DFT results

Q: What does rVV10+SOC give for VPt2SSe5 [P3m1] (on the lattice of TaPt2SSe5)?
A: The N(E) within ~0.2 eV of EF is 0.381 states/eV per atom, the maximum local spin moment is 1.411 μB and the maximum absolute local orbital moment is 0.046 μB.

Q: What does DFT (PBEsol) give for rhombohedral Y₄SeO₂ [R-3m] (biaxially strained by +1% in the (11-20) plane)?
A: The N(E) within ~0.2 eV of EF is 0.541 states/eV per atom, the energy difference ΔE with respect to the unstrained lattice is 2.216 meV atom⁻¹ and the average in-plane stress (tensile positive) is 1.859 GPa.

Q: What does DFT-LDA give for PbCd2SnTe4 [Pmmm]?
A: The N(E) within ~0.2 eV of EF is 0.222 states/eV per atom.

Task: estimate the HISS result for PuPt2 [Fd-3m] (remark: doubtful: the average over energy may be far from the value at the Fermi level itself, and can even change the other way).
Answer: N(E) within ~0.2 eV of EF 0.716 states/eV per atom

Task: estimate the HSE06 hybrid DFT result for rhombohedral tin ditelluride [R-3m].
Answer: N(E) within ~0.2 eV of EF 0.280 states/eV per atom

Q: What does MS2 give for HfFeBC [P4/nmm] (remark: not the ground state)?
A: The N(E) within ~0.2 eV of EF is 0.273 states/eV per atom, the spin polarisation near the Fermi level is -29.71 % and the maximum local spin moment is 1.495 μB.

Task: estimate the r2SCAN meta-GGA result for rhombohedral InLaPd₂ [R-3m].
Answer: N(E) within ~0.2 eV of EF 0.515 states/eV per atom and average Fermi velocity 6.020 10⁵ m/s

Q: What does r2SCAN meta-GGA give for NiCo4Ge2 [R-3m] (-0.75% biaxial strain in the (0001) plane)?
A: The N(E) within ~0.2 eV of EF is 0.500 states/eV per atom, the spin polarisation near the Fermi level is -2.60 % and the maximum local spin moment is 1.247 μB.

Task: estimate the mBEEF result for monoclinic Mo₂ReS₄Se₂ [Cm] (remark: doubtful: the average over energy may be far from the value at the Fermi level itself, and can even change the other way).
Answer: N(E) within ~0.2 eV of EF 0.555 states/eV per atom

Task: estimate the DFT-LDA result for orthorhombic Fe₂PtPdNi₄ [Pmm2].
Answer: N(E) within ~0.2 eV of EF 0.849 states/eV per atom, spin polarisation near the Fermi level -61.90 % and maximum local spin moment 3.054 μB

Q: What does GFN1-xTB (tight binding) give for orthorhombic GeSiC [Ima2]?
A: The N(E) within ~0.2 eV of EF is 0.409 states/eV per atom.

Task: estimate the r2SCAN+SOC result for Hf4Zr2FeAs2 [Amm2] (-2% uniaxial strain along [010]).
Answer: N(E) within ~0.2 eV of EF 0.821 states/eV per atom